Calculated properties

We ran PBEsol, quasi-harmonic to first order on 12R-Cs2NaAlF6 and found that its mean linear thermal expansion at 300 K by PBEsol is 32.6 10⁻⁶/K and its mean Grüneisen parameter at 300 K by PBEsol is 1.61.
When Ca2AgZn (Fm-3m) is calculated with r²SCAN, the formation energy is -0.2 eV per atom.
We ran r²SCAN on bilayer nickelate La326 (remark: the magnetic order is undecided) and found that its largest atomic moment is 0.58 μB, its magnetisation is 0.08 T, its size of the spin polarisation at Fermi level is 25 % and its lead of parallel spins over the best other order is 0.0 meV per magnetic atom.
When Na3CuF4 (C2) is calculated with r2SCAN+rVV10, the volume is 13 Å³ per atom.
We ran r2SCAN+U on LuMgV2O6 (P2_1) and found that its density is 6.41 g/cm³ and its energy above competing phases is 48 meV/atom.
We ran r²SCAN on cubic perovskite cesium zinc trifluoride and found that its formation energy is -2.8 eV per atom.
When SrGaBO4 (Cc) is calculated with HSE06, the calculated band gap is 5.7 eV.
When technetium tetrafluoride (Fdd2) is calculated with r²SCAN, the density is 4.33 g/cm³, the energy above competing phases is -153 meV/atom and the cohesive energy is 4.33 eV/atom.
We ran r²SCAN on a (001) slab of HfCo2Si2 (I4/mmm) (no spin) and found that its work function is 3.7 eV.
When Rb2Sn2O3 (R-3m) is calculated with HSE06, the calculated band gap is 1.6 eV.
We ran r²SCAN on potassium chlorate(VII) (Cmcm) and found that its magnetic moment is 0.0 μB per atom.
We ran r²SCAN on ScMgGa (P63/mmc) and found that its volume is 19 Å³ per atom.